At the r2SCAN+rVV10 level, Immm V3B4(001) on Pnma NiSi(111) shows an ideal work of separation of 4.54 J m⁻², a d$_{min}$ (film–substrate) of 2.08 angstrom and a contact potential difference Φ(V$_3$B$_4$) − Φ(NiSi) of -0.26 eV.

According to a dielectric-dependent hybrid + SOC, the K$_{0.5}$Na$_{0.5}$Ta$_{0.5}$Sb$_{0.5}$O$_3$/La$_{0.5}$Bi$_{0.5}$Al$_{0.5}$Ga$_{0.5}$O$_3$ interface on a (001) La$_{0.5}$Bi$_{0.5}$Al$_{0.5}$Ga$_{0.5}$O$_3$ substrate (remark: this method failed a lab check: barrier for electrons) has an electron barrier from K$_{0.5}$Na$_{0.5}$Ta$_{0.5}$Sb$_{0.5}$O$_3$ into La$_{0.5}$Bi$_{0.5}$Al$_{0.5}$Ga$_{0.5}$O$_3$ of -0.387 eV.

At the HSE06 + SOC level, the In$_{0.25}$Al$_{0.0625}$Ga$_{0.6875}$Sb/In$_{0.1875}$Al$_{0.75}$Ga$_{0.0625}$Sb interface on a (001) InAs substrate shows an electron barrier from In$_{0.25}$Al$_{0.0625}$Ga$_{0.6875}$Sb into In$_{0.1875}$Al$_{0.75}$Ga$_{0.0625}$Sb of 0.431 eV, a hole barrier from In$_{0.25}$Al$_{0.0625}$Ga$_{0.6875}$Sb into In$_{0.1875}$Al$_{0.75}$Ga$_{0.0625}$Sb of 0.320 eV, a calculated energy gap of In$_{0.25}$Al$_{0.0625}$Ga$_{0.6875}$Sb of 0.496 eV and a calculated energy gap of In$_{0.1875}$Al$_{0.75}$Ga$_{0.0625}$Sb of 1.247 eV.

At the HSE06 with r2SCAN's spin-orbit shift level, PtS2 on Mo0.25W0.75Se2 shows a calculated energy gap of Mo$_{0.25}$W$_{0.75}$Se$_2$ of 1.741 eV and a calculated energy gap of PtS$_2$ of 2.621 eV.

At the r2SCAN+rVV10 level, hexagonal carbon(0001) on top of trigonal lanthanum oxide (0001) (remark: this method failed a lab check: work of separation) shows an ideal work of separation of 0.36 J m⁻².

At the r2SCAN level, an interfacial Pb_Ge or Pb_Si defect in the Si$_{0.5}$Ge$_{0.5}$/Si(111) heterostructure (0.65 × 10¹⁴ atoms per square centimeter) (remark: the alloy is an ordered stand-in) shows a dopant segregation energy (interface minus Si bulk) of -0.04 eV, a ΔE$_{seg}$ (Si$_{0.5}$Ge$_{0.5}$ bulk → interface) of -0.11 eV and a shift in band alignment of Si$_{0.5}$Ge$_{0.5}$ with respect to silicon of 0.00 eV.

At the r2SCAN+rVV10 with HSE06 band edges level, cubic cadmium telluride (110)/cubic boron nitride (110) shows a hole barrier from CdTe into BN of 2.40 eV and an electron barrier from BN into CdTe of -2.10 eV.

According to r2SCAN+rVV10, Fm-3m ZrB12(110) on P21/c Ba2TiO4(10-1) (remark: this method failed a lab check: work of separation) has an ideal work of separation of 2.07 J m⁻².

At the r2SCAN with HSE06 band edges level, a PtSb/gallium nitride (000$\bar{1}$) stack (remark: this method failed its lab check) shows a Schottky barrier height for electrons of 1.82 eV and a Schottky barrier height for holes of 1.33 eV.

According to HSE06 + SOC, the In$_{0.5625}$Al$_{0.4375}$As$_{0.5}$P$_{0.5}$/aluminum arsenide interface on a (001) GaAs substrate has an electron barrier from In$_{0.5625}$Al$_{0.4375}$As$_{0.5}$P$_{0.5}$ into AlAs of -0.107 eV, a hole barrier from In$_{0.5625}$Al$_{0.4375}$As$_{0.5}$P$_{0.5}$ into AlAs of 0.206 eV, a calculated energy gap of In$_{0.5625}$Al$_{0.4375}$As$_{0.5}$P$_{0.5}$ of 1.873 eV and a calculated energy gap of AlAs of 1.971 eV.

According to HSE06 + SOC, the Si$_{1-x}$Ge$_x$ (x = 0.65625)/Si$_{1-x}$Ge$_x$ (x = 0.25) interface on a (001) Si$_{0.75}$Ge$_{0.25}$ substrate has an electron barrier from Si$_{0.34375}$Ge$_{0.65625}$ into Si$_{0.75}$Ge$_{0.25}$ of -0.191 eV, a hole barrier from Si$_{0.34375}$Ge$_{0.65625}$ into Si$_{0.75}$Ge$_{0.25}$ of 0.422 eV, a calculated energy gap of Si$_{0.34375}$Ge$_{0.65625}$ of 0.789 eV and a calculated energy gap of Si$_{0.75}$Ge$_{0.25}$ of 1.020 eV.

At the r2SCAN+rVV10 level, cubic SrMg(100) on top of tetragonal Ta$_2$Ni(110) shows an ideal work of separation of 3.07 J m⁻², a d$_{min}$ (film–substrate) of 2.81 angstrom and a contact potential difference Φ(SrMg) − Φ(Ta$_2$Ni) of -0.62 eV.